the tetragonal AlInAs$_2$(100) [zincblende (110)]/tetragonal AlInP$_2$(112) [zincblende (110)] heterointerface, coincidence cell 4 was studied in HSE06 (remark: not checked against measurements), where its valence offset (film less substrate) equals 0.56 eV and its conduction offset (film less substrate) equals -0.21 eV. Within r²SCAN with HSE06 band edges, PtGe$_2$ on Si(110) is found to have an electron barrier of 0.76 eV and a hole barrier of 0.36 eV. the Sr(111)/wurtzite-type GaN(11$\bar{2}$0) interface was studied in r²SCAN+rVV10 (remark: this method failed its lab check), where its work of separation equals 1.77 J/m², its work of adhesion (at most twice the metal's surface energy) equals 0.86 J/m² and its contact angle equals 0 degrees. a delafossite PtCoO$_2$(01$\bar{1}$2) contact to tetragonal InGaP$_2$(100) [zincblende (110)] was studied in r²SCAN+rVV10 with HSE06 band edges (remark: this method failed a lab check: a barrier's change between two metals on one substrate), where its electron barrier equals 0.85 eV and its hole barrier equals 0.93 eV. Within r²SCAN+rVV10, the zircon-type TaBO$_4$(100)/cubic PbTiO$_3$(110) interface is found to have a work of separation of 2.15 J/m², a shortest distance across of 2.02 Å and an interface dipole of 1.46 eV. a largely disordered BaW/a-ZrO$_2$ gate stack, interfacial oxygen 4.5 nm⁻² was studied in r2SCAN (remark: a learned potential made the glass), where its work function of the parted electrode equals 2.511 eV. the cubic CuI(110)/tetragonal CdSnAs$_2$(110) heterointerface was studied in HSE06 (remark: not checked against measurements), where its valence offset (film less substrate) equals -0.14 eV and its conduction offset (film less substrate) equals 2.21 eV. the rhombohedral HgIn(10$\bar{1}$4)/zircon-type ZrSiO$_4$(110) interface was studied in r²SCAN+rVV10 (remark: this method failed a lab check: work of separation), where its work of separation equals 0.57 J/m². Within r²SCAN+rVV10 with HSE06 band edges, the monoclinic LaVO$_4$(001)/monoclinic PbTi$_3$O$_7$(001) heterointerface is found to have a valence offset (film less substrate) of -2.12 eV and a conduction offset (film less substrate) of -0.29 eV. Zr$_5$Si$_3$ on In$_2$AsP(001) was studied in r2SCAN, where its interface energy equals -0.20 J/m². Within r²SCAN with HSE06 band edges, CoSn$_2$ on AlN(10$\bar{1}$0) (remark: this method failed its lab check) is found to have an electron barrier of 3.06 eV and a hole barrier of 2.54 eV. the hexagonal Zr$_5$Al$_3$C(10$\bar{1}$0)/orthorhombic LaAsTe(001) interface was studied in r²SCAN+rVV10, where its shortest distance across equals 2.55 Å and its interface dipole equals 0.96 eV. Ni(111) on Al2O3(01−12) (corundum structure) was studied in r²SCAN+rVV10 with HSE06 band edges, where its electron barrier equals 4.29 eV. When Ni on Al2O3 (amorphous) is measured, the Schottky barrier for electrons is 2.9 eV (film, ALD oxide, Ni/Al2O3/Ni diodes, Fowler-Nordheim tunnelling). Within dielectric-dependent PBE0, the a-Si$_{0.6}$Ho$_{0.4}$O$_{1.8}$/4H-SiC interface (remark: a learned potential made the glass; 4f levels left out) is found to have a calculated insulator gap of 7.714 eV. ZrCr$_2$ on N-terminated diamond(111) was studied in r²SCAN with HSE06 band edges (remark: this method failed its lab check), where its electron barrier equals 3.54 eV and its hole barrier equals 1.76 eV. Within r2SCAN, NiAs$_2$ on c-BN(110) is found to have an interface energy of 3.85 J/m².